Computed values

Crystal; Case; Method; Remark; Result
clean Ru(0001) surface; "C atom (bonded to 2 H and 2 C; one of 2 alike) of intact adsorbed BuNH2, areal coverage of 0.99 per square nanometer"; RPBE ΔSCF on r2SCAN+rVV10 geometries; not checked against measurements; core-level C 1s binding-energy shift (relative to C bonded to 2 H and 2 C in gaseous BuNH2, a mean over 2 such atoms, after adding the adsorbate-free surface's work function) -0.77 eV
bare α-Al2O3(1-102); C atom (bonded to 3 H and C) of intact adsorbed acetic acid, coverage 0.82 per nm²; r2SCAN ΔSCF on r2SCAN+rVV10 geometries; "not checked against measurements; at best metastable, as a reacted form is lower"; "core-level C 1s binding-energy shift (relative to C bonded to 3 H and C in gaseous AcOH) -1.08 eV; initial-state part of the C 1s shift (relative to C bonded to 3 H and C in gaseous AcOH) 0.01 eV; final-state (screening) part of the C 1s shift (relative to C bonded to 3 H and C in gaseous AcOH) -1.09 eV"
amorphous SiO2 bearing 4.1 fluorine atoms per square nanometer; "C atom (bonded to 3 H and N; one of 4 alike) of intact adsorbed Mo(NtBu)2(NMe2)2, areal coverage of 0.69 per square nanometer"; HSE06 ΔSCF on r2SCAN+rVV10 geometries; "not checked against measurements; one small patch, and a learned potential made the glass; the surface is metastable, as it has a lower form"; core-level C 1s binding-energy shift (relative to C bonded to 3 H and N in gaseous Mo(NtBu)2(NMe2)2) 0.52 eV
hydroxylated monoclinic HfO2(001), with 7.6 bridging OH per nm²; "C atom (in C11H24N3Zr; bonded to 3 H and N; one of 5 alike) of reacted ZrCp(NMe2)3 (turned into C11H24N3Zr (with H from the slab, on Hf and O)), coverage 0.95 per nm²"; r2SCAN ΔSCF on r2SCAN+rVV10 geometries; "not checked against measurements; other products may be lower"; "core-level C 1s binding-energy shift (relative to C bonded to 3 H and N in gaseous ZrCp(NMe2)3) -0.06 eV; initial-state part of the C 1s shift (relative to C bonded to 3 H and N in gaseous ZrCp(NMe2)3) 0.83 eV; final-state (screening) part of the C 1s shift (relative to C bonded to 3 H and N in gaseous ZrCp(NMe2)3) -0.89 eV"
amorphous Ta2O5 bearing 4.7 OH groups per square nanometer; "C atom (in CH3AlCl; bonded to 3 H and Al) of the adsorbed product of the step O-H* + AlMe2Cl → O-AlMeCl* + CH4, areal coverage of 0.79 per square nanometer"; HSE06 ΔSCF on r2SCAN+rVV10 geometries; "not checked against measurements; one small patch, and a learned potential made the glass; the surface is metastable, as it has a lower form; the product may have lower forms"; core-level C 1s binding-energy shift (relative to C bonded to 3 H and Al in gaseous AlMe2Cl) -2.31 eV
SiO2 on the (0001) and (000-1) surfaces of 4H-SiC; "C atom (bonded to 1 B at 1.64 Å and 3 Si at 1.90 to 1.91 Å; bonded to the added B; 1.3 Å into the 4H-SiC from the interface at the Si face (0001) of 4H-SiC) at a Si dangling bond (backed by three C) with B in place of the Si (charge 0; 1.2 Å into the 4H-SiC from the interface at the Si face (0001) of 4H-SiC) in a stack"; r2SCAN ΔSCF on HSE06 geometries; "atoms' shifts narrowly missed their lab check; one small model of the interface"; core-level C 1s binding-energy shift (relative to the mean line inside the 4H-SiC without the defect) 0.18 eV
clean Rh(111) surface; "C atom (bonded to 3 H and N; one of 3 alike) of intact adsorbed AlH3(NMe3), areal coverage of 1.01 per square nanometer"; RPBE ΔSCF on r2SCAN+rVV10 geometries; "not checked against measurements; partly dissociated, with a bond stretched by over 18%; the hole is probably overscreened in this small cell; a charge-transfer final state, so the main line may lie higher"; core-level C 1s binding-energy shift (relative to C bonded to 3 H and N in gaseous AlH3(NMe3), after adding the adsorbate-free surface's work function) 0.38 eV
clean Ge(100)-p(2×2) surface with asymmetric dimers; "C atom (in CH3O; bonded to 3 H and O) of the adsorbed product of the step MeOH → OMe* + H* (MeOH dissociates at a bond to H), areal coverage of 0.78 per square nanometer"; r2SCAN ΔSCF on r2SCAN+rVV10 geometries; "not checked against measurements; the product may have lower forms"; "core-level C 1s binding-energy shift (relative to C bonded to 3 H and O in gaseous MeOH) -1.88 eV; initial-state part of the C 1s shift (relative to C bonded to 3 H and O in gaseous MeOH) 0.37 eV; final-state (screening) part of the C 1s shift (relative to C bonded to 3 H and O in gaseous MeOH) -2.25 eV"
gaseous carbon tetrafluoride (CF4); C atom (bonded to 4 F), gas phase, single molecule; all-electron r2SCAN ΔSCF on r2SCAN+rVV10 geometries; -; core-level C 1s binding-energy shift (relative to C bonded to 4 H in gaseous CH4) 10.72 eV
bare W(110); "C atom (bonded to 3 H and N; one of 8 alike) of intact adsorbed Hf(NMe2)4, coverage 0.88 per nm²"; RPBE ΔSCF on r2SCAN+rVV10 geometries; "not checked against measurements; at best metastable, as a reacted form is lower; the hole is probably overscreened in this small cell; a charge-transfer final state, so the main line may lie higher"; core-level C 1s binding-energy shift (relative to C bonded to 3 H and N in gaseous Hf(NMe2)4, a mean over 8 such atoms, after adding the adsorbate-free surface's work function) 0.24 eV
AlN(10-10), with one OH on each top Al and one H on each top N; "C atom (bonded to 3 H and Al; one of 3 alike) of intact adsorbed AlMe3, coverage 1.08 per nm²"; r2SCAN ΔSCF on r2SCAN+rVV10 geometries; "not checked against measurements; the surface is metastable, as it has a lower form"; "core-level C 1s binding-energy shift (relative to C bonded to 3 H and Al in gaseous AlMe3) -1.97 eV; initial-state part of the C 1s shift (relative to C bonded to 3 H and Al in gaseous AlMe3) -0.86 eV; final-state (screening) part of the C 1s shift (relative to C bonded to 3 H and Al in gaseous AlMe3) -1.11 eV"
hydroxylated (0001) slab of wurtzite ZnO (bridging OH: 5.6 nm⁻²); "C atom (in C3H9O3Sn; bonded to 3 H and O; one of 3 alike) of the adsorbed product of the step O-H* + Sn(OMe)4 → O-Sn(OMe)3* + MeOH, areal coverage of 0.92 per square nanometer"; PBEsol ΔSCF on r2SCAN+rVV10 geometries; "not checked against measurements; the slab has an unscreened polarization field; the product may have lower forms"; core-level C 1s binding-energy shift (relative to C bonded to 3 H and O in gaseous Sn(OMe)4) -2.65 eV